* CeCu2Sn2 (space group P4/nmm, no. 129): r²SCAN density 7.93 g/cm³
* Sr3Co2O6 (space group C2/c, no. 15): r²SCAN+U density 5.69 g/cm³
* Tl2PaU2Se6 (space group C2/m): r²SCAN+rVV10 effective density of valence states at 300 K 1.5e+21 per cm³, distance to the next valence band of its spin 0.00 eV, distance to the valence top of the other spin 1.49 eV
* Ti2Pd3Au4 (space group C2/m): r²SCAN (remark: metallic, and in good metals electrons carry most of the heat) bulk over shear modulus 3.10, longitudinal sound speed 4.27 km/s, transverse sound speed 2.03 km/s, mean sound speed 2.28 km/s, Debye temperature 270 K, minimum lattice thermal conductivity 0.73 W/(m K)